NiRh₄ (R3̄m) was studied in PET-OMat-S (machine-learned potential) (remark: without LO-TO splitting), where its highest zone-center phonon frequency equals 253 cm⁻¹.

Within DFT-PBEsol, BaO₉Si₄ (C2) (remark: without LO-TO splitting) is found to have a highest zone-center phonon frequency of 1007 cm⁻¹.

Within PET-MAD-S 1.6 (machine-learned potential), Al₃AsSb₂ (Cm) (remark: without LO-TO splitting) is found to have a highest zone-center phonon frequency of 251 cm⁻¹.

Within PET-OMat-S (machine-learned potential), AuSn2Sb3 (Cc) (remark: without LO-TO splitting) is found to have a highest zone-center phonon frequency of 166 cm⁻¹.

Within MACE-MPA-0 (machine-learned potential), Cd₄MgS₈Zn₃ (P3m1) (remark: without LO-TO splitting) is found to have a highest zone-center phonon frequency of 336 cm⁻¹.

CPbY₂ (P6₃/mmc) was studied in DFT-HSE06 (remark: without LO-TO splitting), where its highest zone-center phonon frequency equals 504 cm⁻¹.

Within SevenNet-l3i5 (machine-learned potential), Co₄Ir₂MoNb (Cmmm) (remark: without LO-TO splitting) is found to have a highest zone-center phonon frequency of 213 cm⁻¹.

FeLa₃Sn (P4mm) was studied in PET-OMat-S (machine-learned potential) (remark: without LO-TO splitting), where its highest zone-center phonon frequency equals 169 cm⁻¹.

O₆ScTaZr (P4₂nm) was studied in MACE-MPA-0 (machine-learned potential) (remark: without LO-TO splitting), where its highest zone-center phonon frequency equals 793 cm⁻¹.

Bi₂KO₆Sc (R3) was studied in DFT-PBEsol (remark: without LO-TO splitting), where its highest zone-center phonon frequency equals 554 cm⁻¹.

Within MACE-MPA-0 (machine-learned potential), Ge₂Mn₃V₃ (Pmm2) (remark: without LO-TO splitting) is found to have a highest zone-center phonon frequency of 253 cm⁻¹.

BrCl₅Cs₂Ni (I4mm) was studied in PET-OMat-S (machine-learned potential) (remark: without LO-TO splitting), where its highest zone-center phonon frequency equals 334 cm⁻¹.